With transition-state theory on HSE06-D3(BJ)//r2SCAN+rVV10, we obtain for the ligand transfer F* + Hacac → acac* + HF, which hands acac to a top La atom (originally bonded to 9 F) on LaF3(0001) slab (simulation cell with a 1.33 nm² cross-section parallel to the surface) (remark: r2SCAN+rVV10 missed its lab check on barriers; a higher saddle may lie on the way; a lower path may exist; other bonds change too; the products lie above the transition state) a log10 of the reaction rate per free site (s⁻¹) from the gas at 1 Torr and 250 °C of 3.1, a log10 of the reaction rate per free site (s⁻¹) from the gas at 1 Torr and 350 °C of 2.7, a log10 of the rate coefficient in s⁻¹ for crossing the activation barrier from the adsorbed state, 150 °C of 3.0, a log10 of the rate coefficient in s⁻¹ for crossing the activation barrier from the adsorbed state, 250 °C of 5.1 and a log10 of the rate coefficient in s⁻¹ for crossing the activation barrier from the adsorbed state, 350 °C of 6.5.
With DD-RSH-CAM, we obtain for interstitial arsenic (As(i)) in ordered Hf0.5Zr0.5O2 (space group P-1) (ordered alloy) (remark: a lower state may be missing; this method missed its lab check) a maximum stable charge state, q_max of 5 e and a lowest thermodynamically stable charge state of -3 e.
Calculations on wurtzite GaN with Gd on 8.33% of the cation sites ((0001) film at +1% biaxial strain, one quasi-random Ga44Gd4N48 cell, uniform polarization reversal through the layered hexagonal structure) with r2SCAN+rVV10 (remark: 4f levels left out) yield a volume per cation at the transition state of 23.18 Å^3, a transition-state c/a ratio of 1.535 and a calculated band gap (at the transition state) of 2.1 eV.
Calculations on F_O in amorphous In-Ga-Zn-O (In:Ga:Zn = 2:3:1) (O site, d(O–Ga) = 1.85, 2.02 Å and d(O–In) = 2.09 Å in the pristine structure, EF = E_CBM, chemical potentials from ½F2 and ½O2) with r2SCAN meta-GGA (remark: a learned potential made the glass; not checked against measurements; one site in one model) yield a charged-state formation energy (q = +1) of -1.76 eV.
With optB88-vdW//rev-vdW-DF2, we obtain for the reaction Ta(N(CH3)2)5* → Ta(CH3NCH2)(N(CH3)2)4* + H* on N-terminated ε-TaN(10-11) (remark: the same calculation in rev-vdW-DF2 missed its lab check) an energy barrier for the surface reaction from the adsorbed initial state of 0.40 eV and an energy of the activated complex relative to the reactant in the gas phase of -2.44 eV.
With r2SCAN+rVV10, we obtain for the reaction Ru(EtCp)2 → C14H17Ru* + H* (by C-H scission; Ru(EtCp)2 = bis(ethylcyclopentadienyl)ruthenium) at a full inhibitor layer of benzaldehyde (bound by benzaldehyde → C7H5O* + ½ H2; 2.5 per nm²), less one molecule per cell, on clean Ru(0001) (cell footprint 1.57 nm²) (remark: not checked against measurements) a transition-state energy referenced to the reactants at infinite separation of -0.58 eV, an activation barrier relative to the adsorbed state of 0.65 eV, an inhibitor-induced shift in transition-state energy (inhibited minus uninhibited surface, each at its best site) of 1.71 eV and a ΔE, separated reactants → adsorbed products of -1.14 eV.
Calculations on a pair of neutral H and Cd atoms in vacuum (lowest-energy state found, zero impact parameter, as a function of c.m. collision energy) with scalar-relativistic r2SCAN (remark: not checked against measurements) yield a distance of closest approach at 1000 eV of 0.197 angstrom and a distance of closest approach at 3000 eV of 0.1056 angstrom.
Calculations on substitutional silver (Ag(Si)) in diamond cubic silicon (space group Fd-3m) (defect charge of +1) with HSE06 hybrid DFT (remark: rough, as its electronic state depends on the k-points; rough, as an atom is too loosely held to be harmonic; the force constants are rough) yield a spring constant along the Ag–Si axis for each of the 4 nearest Si atoms of 3.9 eV/Å².
With r2SCAN+rVV10, we obtain for the reaction O-H* + O-Hf(NEtMe)3* → (O)2Hf(NEtMe)2* + HNEtMe (later ligand exchange; following O-H* + Hf(NEtMe)4 → O-Hf(NEtMe)3* + HNEtMe; the grafted Hf is bonded to one O and two OH of the surface) on hydroxylated α-Al2O3(0001) surface (15.3 bridging OH nm⁻²) (cell cross-section 1.37 nm² parallel to the surface) a d(H–N) at the TS (bond formed) of 1.46 angstrom, a R(O-H) in the transition-state geometry, bond broken of 1.11 angstrom, a R(Hf-N) in the transition-state geometry, bond broken of 2.27 angstrom and a lower limit of the transition-state imaginary frequency of 236 cm^-1.
Calculations on polar orthorhombic (Pca21) ZrO2 (σij = 0 for all components) with G0W0@r2SCAN on r2SCAN+rVV10 geometries yield a calculated band gap of 5.8 eV.
With r2SCAN+rVV10, we obtain for Al-substituted m-phase Hf0.5Zr0.5O2 (P21/c) with an Al cation fraction of 12.5% and a compensating O-vacancy fraction of 3.12% (epitaxially strained to the (111) plane of the polar phase at 0% biaxial strain, in its own lowest-energy orientation, single Hf14Zr14Al4O62 SQS) (remark: the monoclinic phase is strongly distorted) an effective coordination number of oxygen of 3.0 and an average bond length lav of O of 2.076 angstrom.
Calculations on the gas-phase dissociation AlMe2(GeH3)⁺ → AlMe(GeH3) + CH3⁺ with ωB97M-V//ωB97X-D3(BJ) (remark: not checked against measurements) yield a dissociation energy D_0 of 4.99 eV.
Calculations on iodoethane adsorbed on amorphous HfO2 with 6.7 OH per nm² (1.19 nm² cell, gas at 10 Pa) with transition-state theory on ωB97M-V//r2SCAN+rVV10 (remark: not checked against measurements; one patch of a glass that a learned potential made) yield a log10 θeq of the intact molecule at 250 °C, neglecting reactions of -4.1.
With r2SCAN+rVV10//rev-vdW-DF2, we obtain for the reaction Ti(C2H4)CpCl2* → TiCpCl2* + C2H4* on Al-terminated Al3Ti(110) (remark: the same calculation in rev-vdW-DF2 missed its lab check) an energy barrier for the surface reaction from the adsorbed initial state of 0.40 eV.
With RPBE//r2SCAN+rVV10, we obtain for the reaction Si3H8(g) + H* → SiH3* + Si2H6(g) (exchange with a surface group; the molecule's Si atom gives one of its own H atoms to the leaving group, and takes the surface's) at a surface Si atom on H-covered Si0.75Ge0.25(001)-2×1, coherently strained to Si (−1.0% in-plane strain) (cell cross-section 2.36 nm² parallel to the surface) (remark: not checked against measurements; one random arrangement of the alloy) an Ea from the adsorbed state of 1.66 eV, an apparent barrier referenced to separated reactants of 2.10 eV, a reverse barrier height with respect to the products in their adsorbed state of 1.92 eV and an Ea,overall incl. desorption (largest energy increase from any state to a later one) of 2.10 eV.
Calculations on a hafnium-for-nickel substitution (Hf(Ni)) in MnP-type nickel monosilicide (space group Pnma) with RPBE (remark: not checked against measurements) yield a relaxation volume of 15.9 Å^3, a slope of the defect formation energy versus biaxial strain in the (001) plane (tensile positive) of -134 meV/% and a formation energy change per unit tensile strain under [100] uniaxial stress of -44 meV/%.
Calculations on a fluorine–fluorine defect pair (F(i)–F(i)) in 4H-silicon carbide (4H polytype, charge -1, spin 1/2, about Cs symmetry, nucleus: Si with 4 C at 1.81 to 1.90 Å, 1.81 Å from the atom with the most spin, mean of 2 alike) with PBEsol on HSE06 geometries (remark: this charge is never the stable one) yield a site spin magnetisation (Voronoi-cell integration) of 0.013 electrons.
With ωB97X-D3(BJ), we obtain for gaseous SiMe(OH)⁻ (doublet, anion of: hydroxo(methyl)silicon) (remark: more diffuse functions might bind the anion more; the ion is at best metastable) a vibrational zero-point energy of 1.334 eV, a lowest harmonic wavenumber ν̃_min of 159 cm^-1 and a highest normal-mode frequency (harmonic) of 3911 cm^-1.
Calculations on the reaction AlBr* + 2 F* → AlF2Br(g) at the added Al atom (originally bonded to 5 F) on α-AlF3(01-12) with one extra AlF3 formula unit (simulation cell with a 1.92 nm² cross-section parallel to the surface) with ωB97M-V//r2SCAN+rVV10 (remark: not checked against measurements) yield an etch product desorption energy of 3.21 eV.
Calculations on an In atom (bonded to 6 O; 3.07 Å from the defect) at interstitial H (charge -1; as a hydroxyl; nearest metals In at 2.4 Å, In at 2.6 Å, In at 2.7 Å, In at 2.8 Å and Ga at 3.1 Å) in amorphous InGaO_x (In/Ga = 2/1) with LAK on r2SCAN geometries (remark: such values missed their lab check, which had only other elements; a learned potential made the glass; metals trap two of the electrons, and in HSE06 such forms are almost never as stable as charge +1) yield a ¹¹⁵In NQCC (C_Q) of -202 MHz.
With r2SCAN-D4//ωB97X-D3(BJ), we obtain for gaseous Cr(CO)2 (name: dicarbonylchromium) (remark: not checked against measurements; a ground state's spin is unsure) an AEA of 0.78 eV and a vertical photodetachment energy of the anion of 0.85 eV.
With HISS + transition-state theory with a kT/h prefactor, we obtain for a regular O atom near the interface of amorphous Al2O3 on β-Ga2O3(-201) (3.4 Å into the amorphous Al2O3 from interface 1, total charge +1, reaction: O-H → H on another O, sought towards the channel's middle) (remark: one path at one site in one model; the reactants have a lower arrangement; not checked against measurements) a log10 kf (kf in s⁻¹, ZPE-corrected) at 125 °C of 10.8 and a log10 kf (kf in s⁻¹, ZPE-corrected) at 400 °C of 11.9.
Calculations on the dissociation step *CHCC → *CH + *C2 on the (110) facet of CoSi2 terminated by both Co and Si with harmonic transition-state theory on rev-vdW-DF2 (remark: this method missed its lab check on barriers) yield a log10 of the rate constant of the forward reaction in s⁻¹ at 200 °C of -4.0, a log10 of the rate constant of the forward reaction in s⁻¹ at 300 °C of -1.0, a log10 of the rate constant of the forward reaction in s⁻¹ at 400 °C of 1.1 and a lg(k_rev/s⁻¹) at 300 °C, site-normalised, unit coverages of 3.2.
Calculations on a Ga atom (neighbours O at 1.78, 1.86 and 1.88 Å; nearest metal Zn at 2.68 Å; 1.92 Å from the defect) with the most spin in its sphere at an O vacancy (charge +1; the missing O was bonded to 1 In, 1 Ga and 2 Zn; nearest metals Ga at 1.9 Å, Zn at 2.0 Å, Zn at 2.4 Å, In at 2.6 Å and In at 3.4 Å) in amorphous In-Ga-Zn oxide (In:Ga:Zn = 3:1:2) with HSE06 on r2SCAN geometries (remark: a learned potential made the glass; this form is never the stable one in HSE06) yield a s contribution to the local spin moment in the PAW sphere of 0.051 electrons, a p component of the local spin magnetization in the PAW sphere of 0.079 electrons and a d-projected spin population within the atomic PAW sphere of 0.022 electrons.